DFT results

Task: estimate the DFT (LDA) result for the (100) surface of In4SbTe3 in I4/mmm (9.2 Å film) (remark: doubtful: it includes the strain energy of another functional's geometry).
Answer: E_surf 0.41 J/m^2

Task: estimate the r2SCAN+SOC result for the (001) surface of Y2Hf2N3 in C2/m (5.5 Å film) (remark: doubtful: it includes the strain energy of another functional's geometry).
Answer: E_surf 1.87 J/m^2

Task: estimate the SevenNet-0 (machine-learned potential) result for the (010) surface of SrPtCuAl5 in Imm2 (10.9 Å film).
Answer: E_surf 0.88 J/m^2

Task: estimate the DFT (LDA) result for the (100) surface of ZrMoO4 in Cmmm, orthorhombic (d_slab = 13.4 Å) (remark: doubtful: it includes the strain energy of another functional's geometry).
Answer: E_surf 1.51 J/m^2

Q: What does PBEsol+SOC give for the (10-10) surface of FeAl6Si2 in P-62m, hexagonal (d_slab = 5.8 Å) (remark: doubtful: it includes the strain energy of another functional's geometry)?
A: The E_surf is 1.11 J/m^2.

Q: What does hybrid DFT (HSE06) give for the (10-10) surface of ScZn2 in P6_3/mmc, hexagonal (d_slab = 13.5 Å) (remark: doubtful: it includes the strain energy of another functional's geometry)?
A: The E_surf is 1.28 J/m^2.

Task: estimate the hybrid DFT (HSE06) result for the (001) surface of FePt2Ni6 in C2/m, monoclinic (d_slab = 7.2 Å) (remark: doubtful: it includes the strain energy of another functional's geometry).
Answer: E_surf 1.89 J/m^2

Task: estimate the PET-OMat-S (machine-learned potential) result for the (001) surface of Au6CuAl2 in Fmmm, orthorhombic (d_slab = 12.4 Å).
Answer: E_surf 0.89 J/m^2

Task: estimate the DFT (r2SCAN) result for the (10-10) surface of Zr3NiCu2Al3 in P-62m (5.6 Å film).
Answer: E_surf 2.18 J/m^2

Q: What does DFT (r2SCAN) give for the (010) surface of Y6CSe5 in C2/m, monoclinic (d_slab = 11.9 Å)?
A: The E_surf is 0.88 J/m^2.

Q: What does hybrid DFT (HSE06) give for the (10-10) surface of Sc3RhCu2 in P-3m1, trigonal (d_slab = 3.9 Å) (remark: doubtful: it includes the strain energy of another functional's geometry)?
A: The E_surf is 1.53 J/m^2.

Q: What does hybrid DFT (HSE06) give for the (100) surface of YCu2Ga2 in P4/nmm, tetragonal (d_slab = 8.1 Å) (remark: doubtful: it includes the strain energy of another functional's geometry)?
A: The E_surf is 1.35 J/m^2.